Within r2SCAN+rVV10, C₁₇H₁₄ClNO (space group #4) is found to have a ΔHf of -0.04 eV/atom.